DFT results

Within DFT (r2SCAN), CaRhRuSi₂ [No. 119] is found to have a real part of the dielectric constant at a wavelength of 633 nm of 0.65 and a dielectric loss factor ε″ at 633 nm wavelength of 19.

Al₃O₇SrYb [No. 35] was studied in DFT (r2SCAN), where its magnetic polarization J equals 0.076 T.